formula & case & theory & remark & O K-edge absorption intensity at the top of peak 1 of 2 (as a cross section) [Mb] & σ$_{peak}$ (O K-edge, 2nd of 2 peaks) [Mb] \\
\hline
low-density non-crystalline InGaZnO$_4$ (mass density 5.24 g/cm³) & mean spectrum of 8 random O atoms, defect-free, quenched sample 1, 1 eV broadening, energy scale calibrated to ZnO's measured peak & r²SCAN with half a core hole & not checked against measurements; a learned potential made the glass & 0.94 & 0.90 \\